Simulation summary

| Formula | Symmetry | System | Theory | Remark | Result |
|---|---|---|---|---|---|
| cubic GaTaF$_6$ | Fm$\bar{3}$m | p-type carriers | r2SCAN+SOC | - | peak relaxation-time-normalized power factor at 300 K 15 ×10¹⁰ W/(m K² s); peak relaxation-time-normalized power factor at 600 K 31 ×10¹⁰ W/(m K² s); peak relaxation-time-normalized power factor at 900 K 35 ×10¹⁰ W/(m K² s) |
| rhombohedral NdOF | - | negative charge carriers (e⁻) | r2SCAN+SOC | - | peak relaxation-time-normalized power factor at 300 K 18 ×10¹⁰ W/(m K² s); peak relaxation-time-normalized power factor at 600 K 32 ×10¹⁰ W/(m K² s); peak relaxation-time-normalized power factor at 900 K 43 ×10¹⁰ W/(m K² s) |
| TlTbTe2 | R-3m | holes | HSE06 | - | peak relaxation-time-normalized power factor at 300 K 1.8 ×10¹⁰ W/(m K² s); peak relaxation-time-normalized power factor at 600 K 5.1 ×10¹⁰ W/(m K² s); peak relaxation-time-normalized power factor at 900 K 9.4 ×10¹⁰ W/(m K² s) |
| monoclinic SnSe$_5$ | C2/m | negative charge carriers (e⁻) | HSE06+SOC | - | peak relaxation-time-normalized power factor at 300 K 8.9 ×10¹⁰ W/(m K² s); peak relaxation-time-normalized power factor at 600 K 28 ×10¹⁰ W/(m K² s); peak relaxation-time-normalized power factor at 900 K 51 ×10¹⁰ W/(m K² s) |
| triclinic CaBi$_2$B$_4$O$_{10}$ | P$\bar{1}$ | p-type carriers | HSE06+SOC | - | peak relaxation-time-normalized power factor at 300 K 10 ×10¹⁰ W/(m K² s); peak relaxation-time-normalized power factor at 600 K 9.8 ×10¹⁰ W/(m K² s); peak relaxation-time-normalized power factor at 900 K 8.9 ×10¹⁰ W/(m K² s) |
| orthorhombic SrCaMgP$_2$ | Cmc2$_1$ | p-type carriers | HSE06+SOC | - | maximum PF/τ at 300 K with a Seebeck coefficient of at least 100 μV/K in magnitude 4.1 ×10¹⁰ W/(m K² s); maximum PF/τ at 600 K with a Seebeck coefficient of at least 100 μV/K in magnitude 14 ×10¹⁰ W/(m K² s) |
| Ta3Sb(PO4)6 | R3 | electrons | r2SCAN+SOC | The electrons are so heavy that they may hop rather than move in bands, which the calculation assumes | peak relaxation-time-normalized power factor at 300 K 5.0 ×10¹⁰ W/(m K² s); peak relaxation-time-normalized power factor at 600 K 4.3 ×10¹⁰ W/(m K² s); peak relaxation-time-normalized power factor at 900 K 3.6 ×10¹⁰ W/(m K² s) |
| CuAu-ordered Ga$_{0.5}$Al$_{0.5}$N | - | negative charge carriers (e⁻) | r2SCAN+SOC | - | peak relaxation-time-normalized power factor at 300 K 2.2 ×10¹⁰ W/(m K² s); peak relaxation-time-normalized power factor at 600 K 9.2 ×10¹⁰ W/(m K² s); peak relaxation-time-normalized power factor at 900 K 21 ×10¹⁰ W/(m K² s) |
| ZnCuYAs₂ | P3m1 | mobile holes (h⁺) | r2SCAN+SOC | The undoped crystal's own electrons and holes change the coefficient by 10 μV/K or more up to 10¹⁸ per cm³ at 300 K, up to 10¹⁹ at 600 K and up to 10²⁰ at 900 K, and the second set's often at heavier doping and lower temperature too. Those values hang on the gap, and on giving electrons and holes the same relaxation time. r2SCAN usually makes a gap too narrow. HSE06 gives these bands a gap of 0.37 eV | maximum PF/τ at 300 K with a Seebeck coefficient of at least 100 μV/K in magnitude 3.6 ×10¹⁰ W/(m K² s); maximum PF/τ at 600 K with a Seebeck coefficient of at least 100 μV/K in magnitude 17 ×10¹⁰ W/(m K² s); maximum PF/τ at 900 K with a Seebeck coefficient of at least 100 μV/K in magnitude 40 ×10¹⁰ W/(m K² s) |
| eta-Ta$_2$N$_3$ | - | p-type carriers | HSE06+SOC | - | peak relaxation-time-normalized power factor at 300 K 0.62 ×10¹⁰ W/(m K² s); peak relaxation-time-normalized power factor at 600 K 2.1 ×10¹⁰ W/(m K² s); peak relaxation-time-normalized power factor at 900 K 4.5 ×10¹⁰ W/(m K² s) |
| tetragonal Sr$_3$O(CO$_4$) | I4/mcm | p-type carriers | HSE06+SOC | - | maximum PF/τ at 300 K with a Seebeck coefficient of at least 100 μV/K in magnitude 14 ×10¹⁰ W/(m K² s) |
| tetragonal CsPb2Cl5 | I4/mcm | electrons | HSE06+SOC | - | maximum PF/τ at 300 K with a Seebeck coefficient of at least 100 μV/K in magnitude 6.6 ×10¹⁰ W/(m K² s) |